{"formula": "Ba4SrIn6", "sg": "P-6m2", "case": "Al substituting for In (10-fold site), 1 in 18", "xc": "r²SCAN+SOC", "remark": "doubtful: it includes the strain energy of another functional's geometry", "substitution energy [eV]": 0.6}
{"formula": "TiTaNb₆", "sg": "Amm2", "case": "Zr replacing Nb (Zr(Nb)) (site 2 of 4), substituted fraction x = 1/24", "xc": "r²SCAN+rVV10", "substitution energy [eV]": 0.4}